First-principles data

* amorphous Si3N4 with F and NH surface densities of 4.3 and 4.3 nm⁻², respectively, etch step (*N)3SiF + CH3F(g) → (*N)2SiF2 + *N(CH3) (CH3F breaking the Si-N back bond), cleavage of the 1.80 Å bond of the Si initially coordinated by F at 1.58 Å and N at 1.73, 1.77 and 1.80 Å, cell area 1.16 nm²: r²SCAN+rVV10 (remark: its edge-sharing tetrahedra may be unusually reactive; one patch of a glass that a learned potential made; one site of one small amorphous model; the surface is metastable, as it has a lower form) ZPE(product) − ZPE(separated reactants) 0.12 eV
* 4H-SiC [P63mc], Ga on Si's site next to S on C's site, in its lowest form at each charge: r2SCAN (remark: its two charges lie on unlike sites or axes; not checked against measurements) (+1/0) level relative to the valence band maximum 2.39 eV, linear pressure coefficient of ε(+1/0) − E_VBM 5 meV/GPa, pressure coefficient of the energy separation from the (+1/0) level up to the CBM -3 meV/GPa
* gas-phase insertion Pt(CH3)3Cp + SiHCl → Pt(SiHClCH3)(CH3)2Cp: ωB97M-V//ωB97X-D3(BJ) (remark: this method missed its lab check on transition metals' reaction enthalpies) enthalpy change of the reaction at 298 K -332.9 kJ/mol, reaction Gibbs free energy (T = 100 °C, p = 1 bar) -262.4 kJ/mol, reaction Gibbs free energy (T = 200 °C, p = 1 bar) -243.4 kJ/mol, reaction Gibbs free energy (T = 300 °C, p = 1 bar) -224.6 kJ/mol, reaction Gibbs free energy (T = 400 °C, p = 1 bar) -205.9 kJ/mol
* IGZO [P2/m, monoclinic], complex formed by substitutional hafnium on the indium site and an indium vacancy defect, Ga and Zn ordered in rows, charge -1, spin 1/2, on the In site with 6 O at a mean 2.19 Å and the In site with 6 O at a mean 2.19 Å, about C1 symmetry, nucleus: In with 6 O at 2.11 to 2.26 Å, 3.99 Å from the atom with the most spin: HSE06 (remark: the isotropic part lacks core polarization) ¹¹⁵In hyperfine A-tensor eigenvalue with the smallest absolute value -2.74 MHz, A(¹¹⁵In) principal value (second largest in magnitude) -3.44 MHz, A(¹¹⁵In) principal value (largest in magnitude) -3.49 MHz
* rutile tin dioxide, substitutional iron on the tin site, q = -1, spin state 2S = 5: r2SCAN on-site IFC of Fe (softest axis) 10.1 eV/Å², Fe self-force constant in the principal direction of intermediate stiffness 11.7 eV/Å², maximum principal value of the onsite force-constant tensor Φii of the iron atom 17.1 eV/Å²
* bare Au(111) substrate, ordered monolayer of the phosphonic acid C6H7O3P (R-PO(OH)2 → RPO3* + H2, R = phenyl), 4.58 molecules/nm², 2 per cell: rev-vdW-DF2 (remark: not checked against measurements; without the herringbone reconstruction) average reaction energy per adsorbate (uncoated surface and gas as reference, negative = favourable) 0.86 eV, reaction energy per unit area relative to the uncoated surface and gas-phase molecules (negative = favorable) 3.9 eV/nm², bare-surface work function Φ0 5.48 eV
* H transfer to the surface (Co(CH2CHCH2)(CO)3* → Co(CH2CHCH)(CO)3* + H*) on the Si-terminated CoSi2(111) slab with a preadsorbed Cl layer of 8.1 atoms nm⁻², periodic surface cell of 1.49 square nanometres: harmonic transition-state theory on r²SCAN+rVV10//rev-vdW-DF2 (remark: the same calculation in rev-vdW-DF2 missed its lab check on clean surfaces' barriers; the barrier may be too high, as the path starts above the reactants' lowest state; the layer rearranges into a higher form than its reference, and a lower one may exist; may be too fast, as any rise to the separated fragments isn't counted) log10(reaction probability per collision from the gas) at 300 °C, site blocking by the layer ignored -19.3
* α-quartz germanium dioxide [P3121, trigonal], complex formed by substitutional hafnium on the germanium site and hydrogen at an interstitial site, charge +1, C1 symmetry, local vibrational mode: the highest of 3, mainly a stretch of O-H: PBEsol at r²SCAN's lattice (remark: rough, as the stretch pulls hard on its neighbours) harmonic frequency ω 2404 1/cm
* reaction SiH3CH3* → CH3* + SiH3* on Si-terminated MnP-type RhSi(011) (axes b < a < c) precovered with 10.1 F per nm², periodic surface cell of 1.58 square nanometres: harmonic transition-state theory on optB88-vdW//rev-vdW-DF2 (remark: the same calculation in rev-vdW-DF2 missed its lab check on clean surfaces' barriers; the layer has a lower arrangement that the search missed; the saddle has no imaginary mode on a rigid slab; the surface itself rearranges; counts from the reactant's rearranged layer; the top may be too high, as its layer is in a higher form than the reactant's; may include a further rebuilding of the surface) log10(reaction probability per collision from the gas) at 300 °C, site blocking by the layer ignored -13.2
* monoclinic zirconia [P21/c, monoclinic], substitutional platinum on the zirconium site, charge -3, spin 1/2, about C1 symmetry, nucleus: O with 1 Pt at 2.03 Å and 3 Zr at 2.07 to 2.23 Å, 2.03 Å from the atom with the most spin: DD-PBE0 on HSE06 geometries (remark: this charge is never the stable one) Fermi contact hyperfine coupling a_iso of ¹⁷O -9.36 MHz, uniaxial hyperfine constant b of the oxygen-17 nucleus (A∥ = a + 2b) -2.24 MHz, CQ(¹⁷O) -3.00 MHz, N↑ − N↓ in the atom's Voronoi cell 0.017 electrons
* adsorbate-free TiN(100), one impact of a neutral 15 eV Ar atom, normal impact, 0.1 Å off the highest Ti site, straight-line path 0.10 Å from an Ti 0.2 Å beneath the top and 0.10 Å from an N 2.2 Å beneath the top, slab temperature 0 K, depth zero at the host's top atom, positive beneath and negative above it: r²SCAN molecular dynamics (remark: one trajectory, not a mean) projectile kinetic energy at 1.3 fs 15.03 eV, projectile kinetic energy at 8.9 fs 15.00 eV, projectile kinetic energy at 16.6 fs 14.97 eV, projectile kinetic energy at 24.2 fs 14.30 eV, projectile kinetic energy at 32.7 fs 7.04 eV, projectile kinetic energy at 36.7 fs 1.48 eV
* AlH(CH3)I* → Al(CH3)I* + H* step on a η2-CuAl(001) slab with Al/Cu termination, Miller indices referred to axes b < c < a: optB88-vdW//rev-vdW-DF2 (remark: the same calculation in rev-vdW-DF2 missed its lab check; no saddle was found on the path) activation energy along the proposed path, from the adsorbed reactant 0.52 eV, apparent barrier along the proposed path, referenced to the gas-phase reactant -1.72 eV